Computed values

With DFT-r2SCAN, we obtain for tetragonal La1 Ni2 Si2 in I4/mmm a shear modulus of 64 GPa and a Young's modulus of 164 GPa.
Calculations on triclinic C₂H₆OSe in P-1 with r2SCAN+D4 yield a density of 2.15 g/cm³ and an energy above competing phases of 244 meV/atom.
Calculations on ZnIn2Te4 in I-4 with DFT-HSE06 yield a net moment of 0.00 μB per atom.
With DFT-r2SCAN, we obtain for PdAuSn2 in P-3m1 an energy of formation of -0.33 eV per atom.